crystal; system; functional; remark; result
PH2 adsorbed on Mo(110); -; rev-vdW-DF2; -; "minimum bond length from adsorbed-species phosphorus to surface molybdenum 2.45 Å; minimum bond length from adsorbed-species hydrogen to surface molybdenum 1.93 Å; P–H bond distance in the adsorbate 1.58 Å"
BuPO3H2 adsorbed on bare β-Mo2N(001); coverage 0.69 per nm², intact; r2SCAN+rVV10; "partly dissociated, with a bond stretched by over 18%; the surface is metastable, as it has a lower form; at best metastable, as a reacted form is lower in r2SCAN+rVV10"; "min. d(P–Mo), adsorbate P to surface Mo 2.63 Å; min. d(O–Mo), adsorbate O to surface Mo 2.06 Å; largest Δd(P-O) on adsorption 0.323 Å; largest Δd(P-C) on adsorption 0.049 Å"